First-principles data

Within B2GP-PLYP-D3(BJ)//ωB97X-D3(BJ), gaseous Al(PH3) (name: (phosphine)aluminium) (remark: not checked against measurements) is found to have an ionisation energy (vertical) of 5.49 eV, an IE_ad of 5.30 eV, a vertical electron affinity (VEA) of 0.21 eV, an adiabatic EA of 0.35 eV and an E(neutral) − E(anion) at the anion's equilibrium geometry of 0.47 eV.
Within DD-RSH-CAM, P on Y's site in YAl3N4 (Cm) (an ordered alloy) is found to have a nearest-neighbor P-N distance (charge state +2) of 1.65 angstrom, a displacement of P from the lattice site in charge state +2 of 0.04 angstrom, a nearest-neighbor P-N distance (charge state 0) of 1.67 angstrom and a displacement of P from the lattice site in charge state 0 of 1.02 angstrom.
An O atom (bonded to 2 In and 2 Zn; 2.87 Å from the defect) at an O vacancy holding two H (charge 0; as two H on metals; the missing O was bonded to 3 In; nearest metals In at 2.0 Å, In at 2.4 Å, In at 2.5 Å, In at 2.6 Å and In at 3.1 Å) in amorphous In-Ga-Zn-O (In:Ga:Zn = 5:1:6) was studied in HSE06 on r2SCAN geometries (remark: such values missed their lab check; a learned potential made the glass; includes a lasting rearrangement of the glass), where its ¹⁷O quadrupole coupling constant (C_Q) equals -1.41 MHz.
Tetrakis(dimethylamido)hafnium adsorbed on a full inhibitor layer of trimethoxy(propyl)silane (bound by Si(nPr)(OMe)3 → SiC5H13O2* + CH2O* + ½ H2; 2.0 per nm²) on bare (110) face of tungsten (1.48 nm² cell) was studied in r2SCAN+rVV10 (remark: not checked against measurements; the inhibitors move aside, over an unknown barrier), where its energy of molecular adsorption, with negative values meaning bound equals -0.89 eV.
Within RPBE//rev-vdW-DF2, the Si$_2$H$_6$ + Br → SiH$_3$SiH$_2$ + HBr reaction with all species adsorbed on Mo(111) (remark: not checked against measurements) is found to have a ΔE of reaction with adsorbates at infinite separation of 0.74 eV.
Cr on Ga's site in GaAl7N8 (Cm) (an ordered alloy) was studied in hybrid DFT (HSE06) (remark: less sure for a partly filled d or f shell; the host's gap may be too narrow; this method missed its lab check), where its trap level E$_t$ − E$_v$ (+/0) equals 2.45 eV, its trap depth E$_c$ − E$_t$ (+/0) equals 2.78 eV, its trap level E$_t$ − E$_v$ (0/-) equals 3.53 eV and its trap depth E$_c$ − E$_t$ (0/-) equals 1.70 eV.
The reaction Si-CH3 + H2 → Si-H + CH4 of one molecule with one Si-CH3 bond in methylated silica glass (SiCOH) with three Si atoms per methyl group (simulation cell Si$_{30}$C$_{10}$O$_{55}$H$_{30}$) (at one 1.83 Å bond picked for a low transition state, with the attacked Si bonded to 3 O and 1 C, and the leaving C to 3 H and 1 Si at angles of 107°, 112° and 113° to the bond) was studied in r2SCAN+rVV10 (remark: not checked against measurements; the glass is a bond-switching model), where its energy of the unreacted molecule adjacent to the bond vs. the isolated molecule and guest-free glass equals -0.08 eV.
interstitial H in amorphous In-Ga-Zn oxide (In:Ga:Zn = 4:1:1) (charge -1, with H bonded to In at 1.86 Å, In at 2.02 Å, and 2.47 Å from the nearest O) was studied in DFT (r2SCAN) (remark: a learned potential made the glass; this method's wavenumbers just missed their lab check), where its top harmonic frequency among the H vibrations equals 1401 1/cm and its Bader charge of the hydrogen atom equals -0.45 e.
Within harmonic transition-state theory on optB88-vdW//rev-vdW-DF2, the decomposition of chemisorbed or physisorbed AlH$_2$(CH$_3$) to surface-bound AlH(CH$_3$) and H on Al/Ni-terminated NiAl(110) (remark: the same calculation in rev-vdW-DF2 missed its lab check on barriers) is found to have a log10 of the reverse rate coefficient in s⁻¹ per surface site at 300 °C, for unit coverages of the reacting species of 11.1 and a log10 of the reactive sticking coefficient at 300 °C of 0.0.
Within rev-vdW-DF2//r2SCAN+rVV10, clean anatase TiO$_2$(101) with adsorbed CF$_2$ (coverage 0.86 per nm², intact) (remark: not checked against measurements; at best metastable, as a reacted form is lower in r2SCAN+rVV10) is found to have an adsorption energy, defined as E(adsorbate/surface) − E(surface) − E(free adsorbate) of -1.41 eV.
Within PBE0-D3(BJ) on r2SCAN+rVV10 geometries, the reaction Si-H + NH3 → Si-NH2 + H2 of one molecule with one Si-H bond in hydrogenated amorphous SiCN with 39 atomic percent hydrogen (simulated as Si$_{36}$N$_{22}$C$_{28}$H$_{54}$) (at one 1.49 Å bond picked as typical, with the attacked Si bonded to 1 H and 3 C, and the leaving H to 1 Si) (remark: not checked against measurements; the glass is a bond-switching model) is found to have an energy of the unreacted molecule adjacent to the bond vs. the isolated molecule and guest-free glass of -0.11 eV.
Within transition-state theory on HSE06-D3(BJ)//r2SCAN+rVV10, the reaction [C4H9O3P]H* + Hf(OtBu)4 → [C4H9O3P]Hf(OtBu)3* + tBuOH (Hf(OtBu)4 = tetrakis(tert-butoxo)hafnium) at a full inhibitor layer of butylphosphonic acid (bound by BuPO3H2 + OH* → PC4H10O3* + H2O; 3.4 per nm²), less one molecule per cell, on a-SiO$_2$ with a surface OH coverage of 4.1 per nm² (1.45 nm² cell, gas at 10 Pa) (remark: not checked against measurements; a chelated product may be lower; an upper limit; one patch of a glass that a learned potential made; the slab has a lower form; with estimated vibrations) is found to have an activation energy from the local Arrhenius slope for gaseous product desorption at 250 °C of 0.57 eV and a log10[k$_{des}$(product) (s⁻¹)] at 250 °C of 11.9.
Within scalar-relativistic LDA, the isolated neutral K–Cd diatomic system (lowest electronic state found, relative to the separate atoms) (remark: not checked against measurements) is found to have a V(r = 0.25 Å) of 9489.6 eV, a V(r = 0.3 Å) of 6331.6 eV, a V(r = 0.35 Å) of 4281.7 eV, a V(r = 0.4 Å) of 2997.8 eV, a V(r = 0.45 Å) of 2169.7 eV and a V(r = 0.5 Å) of 1612.4 eV.
the (110) facet of CsCl-type RuSi, Ru/Si-terminated, with adsorbed SiH$_3$ (0.97 nm² cell) was studied in optB88-vdW//rev-vdW-DF2 (remark: not checked against measurements; the surface itself rearranges), where its average formation energy per adsorbed species at 7.2 per square nanometre, relative to SiH$_4$ and H$_2$ in the gas phase equals -0.72 eV and its average formation energy per adsorbed species at 8.2 per square nanometre, relative to SiH$_4$ and H$_2$ in the gas phase equals -0.41 eV.
the reaction RhCp(CO)2* + O* → Rh(CO)2* + cyclo[CH(O)CHCHCHCH]* on Rh(111) precovered with 10.2 O per nm² (1.57 nm² cell) was studied in rev-vdW-DF2 (remark: this method missed its lab check on clean surfaces' barriers; the barrier may be far too high, as the path may not begin at the reactant's lowest pose; the layer rearranges into a higher form than its reference, and a lower one may exist; the barrier may be too low, as DFT didn't follow the whole path; only an estimate, as no saddle converged; the clean surface's cell may differ in width; the clean surface's value is doubtful), where its transition-state energy relative to that on the clean surface, both referenced to the gas phase equals 3.03 eV.
An In atom (neighbours O at 2.10, 2.11, 2.20 and 2.21 Å; H at 1.82 Å; nearest metal In at 3.24 Å; 1.82 Å from the defect) at an O vacancy holding one H (charge +1; as H on metal; the missing O was bonded to 1 In and 3 Zn; nearest metals Zn at 2.0 Å, Zn at 2.1 Å, Zn at 2.4 Å, In at 2.5 Å and In at 3.0 Å) in amorphous In-Ga-Zn-O (In:Ga:Zn = 3:1:1) was studied in DFT (r2SCAN) (remark: such values missed their lab check, which had only other elements; a learned potential made the glass), where its ¹¹⁵In NQCC (C_Q) equals -118 MHz and its quadrupolar asymmetry equals 0.70.
Within HISS, P on Si's site next to interstitial H in β-Si3N4 (P63/m) (net spin 0 μB at charge +2 and 1 μB at charge +1, in a metastable form at charge +2) (remark: a lower electronic state was found; it has rearranged away from the named sites; one charge is never the lowest (negative U); the pair isn't bound at some charges; one vibration describes it poorly; such values missed their lab check) is found to have a S (q = +2, from the q = +1 geometry) of 15, an effective phonon energy at charge +2, +2/+1 configuration coordinate of 356 meV and an effective phonon energy at charge +1, +2/+1 configuration coordinate of 69 meV.
The etch step (*Si)SiF3 + HCl(g) → *SiH + SiClF3(g) (HCl breaking the last Si-Si back bond; once the site has reacted with 2 F2) on (111) surface of silicon with every outermost atom terminated by a single fluorine atom (1.15 nm² cell) was studied in HSE06-D3(BJ)//r2SCAN+rVV10 (remark: not checked against measurements; an adsorbed atom starts beneath the surface; may include the relief of strain in an etched pit; other bonds change too; the product probably lies well above its usual form), where its ΔE$_{rxn}$ with reactants and products at infinite separation equals -0.73 eV.
Within PBE0-D3(BJ) on r2SCAN+rVV10 geometries, one CO molecule in amorphous SiO$_2$ (OH/Si = 1/6, modeled as Si$_{36}$O$_{75}$H$_6$) (at one cell's bottleneck, in a ring of 6 Si and 6 O atoms, centred 1.93 Å from the nearest atom of the undisturbed glass, closest contact C to O 2.47 Å) (remark: not checked against measurements; the glass is a bond-switching model) is found to have a bottleneck energy of the easiest permeation path through the glass, relative to the permeant in vacuum of 1.46 eV and a diffusion activation energy E$_D$ (maximum along the most favourable pathway through the glass, measured from the most stable site) of 1.79 eV.
Within PBE0-D3(BJ) on r2SCAN+rVV10 geometries, the reaction Hf-O + HF → Hf-F + H-O of one molecule with one Hf-O bond in HfO$_2$ in non-crystalline form (at one 2.17 Å bond picked as typical, with the attacked Hf bonded to 7 O, and the leaving O to 4 Hf at angles of 101°, 106° and 130° to the bond) (remark: a learned potential made the glass) is found to have a calculated E$_g$ (Γ point, unreacted cell without the molecule) of 6.33 eV.
Within DD-r2SCAN, a vacancy of Sc in cubic Sc2O3 (Ia-3) (in its lowest form at each charge) (remark: not checked against measurements) is found to have a P$_{min}$ (q = -3, E$_F$ at VBM), lowest principal value of the elastic dipole tensor P$_{ij}$ (P > 0 for expansion) of 9.0 eV, a middle eigenvalue of the elastic dipole tensor, charge state -3, E$_F$ at the valence band maximum (positive for lattice expansion) of 9.0 eV and a largest principal value of the elastic dipole tensor in charge state -3 with the Fermi level at the VBM (positive for lattice expansion) of 18.0 eV.
the third transition state in the aqueous cleavage of the Si-N bond of Si(NH2)3-NHSiH3 (a cluster model of silicon nitride) by HO2⁻ (keeping its O-O bond) (3 further explicit waters, etchant at 1 mol/L, associative path; at this point: Si-N breaks and H transfer) was studied in ωB97M-V/SMD//B3LYP-D4, where its Si(central)–N(leaving) Wiberg index equals 0.24, its partial charge on the central Si from IAO population analysis equals 1.73 e and its q$_{IAO}$(leaving N) equals -0.96 e.
Within DFT (r2SCAN), wurtzite GaN with Mg on 8.33% of the cation sites and Ti on 8.33% of the cation sites ((0001) film at +2% biaxial strain, one quasi-random Ga40Mg4Ti4N48 cell) (remark: not checked against measurements) is found to have a v$_L$ along c at constant D of 7.57 km/s.
(111) cleavage through a layer of substitutional Sn on Au sites in Au (Fm$\bar{3}$m) (3.39 Sn per nm² or 1 per 4 primitive cells of the plane, neutral cell, cut between atomic planes 2.38 Å apart) was studied in PBEsol on rescaled r2SCAN geometries (remark: the same calculation in r2SCAN missed its lab check), where its change in relaxed work of separation per Sn atom (bulk-to-surface segregation energy, negative if embrittling) equals -0.75 eV and its relative change in relaxed cleavage energy compared with the pristine crystal equals -20.8 %.